Calculated properties

At the HSE06 on r²SCAN geometries level, an O atom (bonded to 1 Ga and 2 Zn at 1.83 to 1.99 Å) in amorphous Ga-Zn mixed oxide with a molar Ga-to-Zn ratio of 5:1 (defect-free, quenched sample 3) (remark: such values missed their lab check; a learned potential made the glass) shows a ¹⁷O NMR quadrupolar coupling parameter C_Q of 5.92 MHz.